Simulation summary

## NaMgZnF6 (space group P42nm)
r2SCAN results
field gradient Vzz (Na): 0.44 ×10²¹ V/m²
field gradient's asymmetry (Na): 0.38
quadrupole coupling size (Na): 1.10 MHz
highest NQR line (Na): 0.562 MHz
field gradient Vzz (Mg): -0.52 ×10²¹ V/m²
field gradient's asymmetry (Mg): 0.08

## Y4MgIn2 (space group R-3m)
r2SCAN results
field gradient Vzz (Mg): -0.19 ×10²¹ V/m²
field gradient's asymmetry (Mg): 0.00
quadrupole coupling size (Mg): 0.919 MHz
highest NQR line (Mg): 0.276 MHz
field gradient Vzz (In): -0.14 ×10²¹ V/m²
field gradient's asymmetry (In): 0.00

## Rb2CoI4 (space group P21/m)
r2SCAN+U+rVV10 results
field gradient Vzz (Co): 0.78 ×10²¹ V/m²
field gradient's asymmetry (Co): 0.71
quadrupole coupling size (Co): 7.87 MHz
highest NQR line (Co): 1.60 MHz

## Ba6PSe2Cl3 (space group C2/m)
r2SCAN+rVV10 results
field gradient Vzz (P): 0.86 ×10²¹ V/m²
field gradient's asymmetry (P): 0.01
field gradient Vzz (Se): 2.55 ×10²¹ V/m²
field gradient's asymmetry (Se): 0.05

## Ba2AlSbTe5 (space group Cmc21)
r2SCAN+rVV10 results
field gradient Vzz (Al): -0.99 ×10²¹ V/m²
field gradient's asymmetry (Al): 0.50
quadrupole coupling size (Al): 3.49 MHz
highest NQR line (Al): 1.00 MHz
field gradient Vzz (Sb): -8.15 ×10²¹ V/m²
field gradient's asymmetry (Sb): 0.14

## LiGdCl4 (space group I41/a)
r2SCAN results
field gradient Vzz (Li): 0.089 ×10²¹ V/m²
field gradient's asymmetry (Li): 0.00
quadrupole coupling size (Li): 0.087 MHz
highest NQR line (Li): 0.043 MHz
field gradient Vzz (Gd): -0.56 ×10²¹ V/m²
field gradient's asymmetry (Gd): 0.00

## CaAg2MgF6 (space group P21/c)
r2SCAN results
field gradient Vzz (Ag): -3.15 ×10²¹ V/m²
field gradient's asymmetry (Ag): 0.37
field gradient Vzz (Ca): 0.82 ×10²¹ V/m²
field gradient's asymmetry (Ca): 0.29
quadrupole coupling size (Ca): 0.804 MHz
highest NQR line (Ca): 0.171 MHz

## TbCo12B6 (space group R-3m)
r2SCAN results
field gradient Vzz (B): 0.72 ×10²¹ V/m²
field gradient's asymmetry (B): 0.66
quadrupole coupling size (B): 0.708 MHz
highest NQR line (B): 0.379 MHz